First-principles data

Within r2SCAN+rVV10, the reaction Hf(NMe2)4 → C8H23HfN4* + H* (by C-H scission; Hf(NMe2)4 = tetrakis(dimethylamido)hafnium) at a full inhibitor layer of butanethiol (bound by BuSH → C4H9* + S* + ½ H2; 2.7 per nm²) on bare W(110) surface (1.48 nm² supercell) is found to have a reacting C-H distance at the transition state of 1.51 Å, a reacting H-W distance at the transition state of 1.97 Å and a reacting C-W distance at the transition state of 3.11 Å. The reaction Ru(chd)(CO)3 → C9H7O3Ru* + H* (by C-H scission; Ru(chd)(CO)3 = tricarbonyl(1,3-cyclohexadiene)ruthenium) at a full inhibitor layer of (dimethylamino)trimethylsilane (bound by SiMe3(NMe2) → SiC5H14N* + ½ H2; 1.9 per nm²) on bare Ru(0001) surface (1.57 nm² supercell) was studied in r2SCAN+rVV10 (remark: the inhibitors move aside, over an unknown barrier), where its reacting C-H distance at the transition state equals 1.24 Å, its reacting H-Ru distance at the transition state equals 1.74 Å and its reacting C-Ru distance at the transition state equals 2.25 Å. The reaction Ru(EtCp)2 → C14H17Ru* + H* (by C-H scission; Ru(EtCp)2 = bis(ethylcyclopentadienyl)ruthenium) at a full inhibitor layer of 3-hexyne (bound by hexyne → C6H9* + ½ H2; 2.7 per nm²) on bare Cu(111) (1.48 nm² cell) was studied in r2SCAN+rVV10 (remark: an unconfirmed saddle; the inhibitors move aside, over an unknown barrier), where its reacting C-H distance at the transition state equals 1.76 Å, its reacting H-Cu distance at the transition state equals 1.59 Å and its reacting C-Cu distance at the transition state equals 2.17 Å.